## quartz-type GeO2
MS2 results
remark: doubtful: it includes the strain energy of another functional's geometry
heat of formation: -1.6 eV atom⁻¹
observed: formation enthalpy -558.35 kJ/mol, or -1.929 eV/atom (hexagonal, 298 K)

## monoclinic As2Se3, nanosheet, 3 layers
PBE+D3 results
E_vac − E_CBM: 3.5 eV

## ordered NaLiTe0.5Se0.5 (space group R3m, No. 160), (11-20) slab, 4.7 Å film
PBEsol results
specific surface energy: 0.2 J/m²

## GeSi4C (space group P3m1, No. 156)
PBE results
remark: without LO-TO splitting
highest Γ-point phonon frequency: 734 cm^-1

## ordered Hf0.25Zr0.75N (space group Pm-3m, No. 221), substitutional O on the N site (next to 6 Zr), 1 in 32
MACE-MPA-0 (machine-learned potential) results
substitutional energy: -1.6 eV

## RuNiGeSi (space group P21/m, No. 11), (001) slab, 19.4 Å film
PBE results
work function: 4.5 eV

## FePd (space group P63/mmc, No. 194)
MEAM (force field) results
remark: without LO-TO splitting
highest Γ-point phonon frequency: 176 cm^-1

## ordered Hf0.75Zr0.25O2 (space group Pmm2, No. 25), neutral O vacancy defect (site 5 of 6), 24-atom cell, from the pure elements
MACE-MPA-0+D3(BJ) (machine-learned potential) results
formation energy E_f: 6.1 eV